Calculated properties

Ga3PSe3 (Pmn2_1, #31) by r2SCAN shifted to the HSE06 gap => refractive index at long wavelengths 2.70, electronic permittivity 7.30, refractive index at 589 nm 2.96, birefringence at long wavelengths 0.057, birefringence at 589 nm 0.038, onset of direct absorption at 1 per μm 2.11 eV
Rb2KRhCl6 (P-3m1, #164) by r2SCAN+rVV10 shifted to the HSE06 gap => refractive index at long wavelengths 1.69, electronic permittivity 2.87, refractive index at 589 nm 1.73, birefringence at long wavelengths 0.000, birefringence at 589 nm 0.002, Abbe number 25
ordered ZnTe0.2Se0.8 (R3m, #160) by r2SCAN shifted to the HSE06 gap => refractive index at long wavelengths 2.54, electronic permittivity 6.45, refractive index at 589 nm 2.74, birefringence at long wavelengths 0.003, birefringence at 589 nm 0.079, onset of direct absorption at 1 per μm 2.21 eV
Rb2Y2PtO6 (C2/m) by r2SCAN shifted to the HSE06 gap => refractive index at long wavelengths 1.91, electronic permittivity 3.63, refractive index at 589 nm 1.95, birefringence at long wavelengths 0.139, birefringence at 589 nm 0.157, Abbe number 27
Si5O(PO4)6 (R-3, #148) by r2SCAN shifted to the HSE06 gap => refractive index at long wavelengths 1.55, electronic permittivity 2.41, refractive index at 589 nm 1.56, birefringence at long wavelengths 0.001, birefringence at 589 nm 0.001, Abbe number 95
C6H18F4O2P2Si (P2_1/c, #14) by r2SCAN+rVV10 shifted to the HSE06 gap => refractive index at long wavelengths 1.54, electronic permittivity 2.36, refractive index at 589 nm 1.55, birefringence at long wavelengths 0.007, birefringence at 589 nm 0.007, Abbe number 76
Ag3Ga(PO4)2 (C2/m, #12) by r2SCAN shifted to the HSE06 gap => refractive index at long wavelengths 1.87, electronic permittivity 3.51, refractive index at 589 nm 1.90, birefringence at long wavelengths 0.021, birefringence at 589 nm 0.023, Abbe number 39
Mn2SiO4 (Pnma) by r2SCAN+U shifted to the HSE06 gap => refractive index at long wavelengths 1.78, electronic permittivity 3.16, refractive index at 589 nm 1.80, birefringence at long wavelengths 0.025, birefringence at 589 nm 0.026, Abbe number 46; vs experimental value: refractive index 1.807 (tephroite, natural mineral), size of the birefringence 0.047 (tephroite, at 589 nm)
Pb2VOF6 (C2/c, #15) by r2SCAN+U shifted to the HSE06 gap => refractive index at long wavelengths 1.78, electronic permittivity 3.16, refractive index at 589 nm 1.80, birefringence at long wavelengths 0.079, birefringence at 589 nm 0.085, Abbe number 42
Sr4BiSbBr2 (P2/m, #10) by r2SCAN+rVV10 shifted to the HSE06 gap => refractive index at long wavelengths 2.52, electronic permittivity 6.37, refractive index at 589 nm 3.04, birefringence at long wavelengths 0.035, birefringence at 589 nm 0.153, onset of direct absorption at 1 per μm 1.43 eV
Ra4ScWReO12 (R3m, #160) by r2SCAN shifted to the HSE06 gap => refractive index at long wavelengths 2.19, electronic permittivity 4.81, refractive index at 589 nm 2.28, birefringence at long wavelengths 0.055, birefringence at 589 nm 0.056, Abbe number 18
KAgMoCl6 (P-31c, #163) by r2SCAN+U+rVV10 shifted to the HSE06 gap => refractive index at long wavelengths 2.02, electronic permittivity 4.06, refractive index at 589 nm 1.88, birefringence at long wavelengths 0.261, birefringence at 589 nm 0.063, onset of direct absorption at 1 per μm 1.32 eV